At the r²SCAN level, an O atom (bonded to 2 In and 1 Zn; 3.04 Å from the defect) at interstitial H (charge -1; as H on metal; nearest metals Zn at 1.6 Å, In at 2.5 Å, Zn at 2.7 Å, Zn at 3.0 Å and In at 3.1 Å) in amorphous InGaZnO4 of low density (4.75 g/cm³) (remark: not checked against measurements; a learned potential made the glass; usually not the lowest form at this charge; includes a lasting rearrangement of the glass; without the cell's charged background, about 0.2 eV higher per unit of positive charge; with the core hole its sign may differ) shows an initial-state O 1s binding-energy shift (relative to its element's mean in the defect-free film) of 0.08 eV and an initial-state O 1s binding-energy shift (relative to the same atom without the defect) of 0.02 eV.